Calculated properties

wurtzite BeTe / PBEsol / E$_{form}$ -0.34 eV atom⁻¹
AlKH$_4$ in I$\bar{4}$m2 / PBE / E$_{form}$ -0.14 eV atom⁻¹ [measured: AlKH4 (Pnma): formation enthalpy -183.7 kJ/mol (single crystal, 298 K)]
BeNaAs in F$\bar{4}$3m / AM05 / E$_{form}$ -0.03 eV atom⁻¹
Ga3PAs2 in Cm, Cm order / MACE-MPA-0 (machine-learned potential) / E$_{form}$ -0.38 eV atom⁻¹
NbTaAl$_2$Pb$_4$O$_{12}$ in I4/mmm / LDA (remark: doubtful: it includes the strain energy of another functional's geometry) / E$_{form}$ -2.67 eV atom⁻¹
Gd$_2$Si$_3$N$_4$O$_3$ in P$\bar{4}$2$_1$m / PBE+U / E$_{form}$ -2.36 eV atom⁻¹
ZrGa$_2$SrO$_6$ in R32 / PBE (remark: doubtful: it includes the strain energy of another functional's geometry) / E$_{form}$ -2.49 eV atom⁻¹
Sc$_3$Al$_2$N$_5$ in Immm / PET-OMAD-S (machine-learned potential) / E$_{form}$ -1.74 eV atom⁻¹
NiCoGeSi in Pmn2$_1$ / LDA / E$_{form}$ -0.51 eV atom⁻¹
Al$_3$Ga$_2$InAs$_6$ in Pm / PBEsol / E$_{form}$ -0.34 eV atom⁻¹
Nb$_2$CN in Imm2 / r2SCAN / E$_{form}$ -0.94 eV atom⁻¹
GaTi$_3$N$_4$ in Pm$\bar{3}$m / PET-OMat-S (machine-learned potential) / E$_{form}$ -1.24 eV atom⁻¹
Hf$_2$Si$_2$CGe$_3$ in Amm2 / PBEsol / E$_{form}$ 0.21 eV atom⁻¹
Ga$_4$P$_3$As in P$\bar{4}$m2 / SevenNet-l3i5 (machine-learned potential) / E$_{form}$ -0.40 eV atom⁻¹
InGaNSb in Pmm2 / PET-OMat-S (machine-learned potential) / E$_{form}$ 0.10 eV atom⁻¹
Sn$_2$InCuP$_4$ in I$\bar{4}$ / PBE+rVV10L (remark: doubtful: it includes the strain energy of another functional's geometry) / E$_{form}$ -0.11 eV atom⁻¹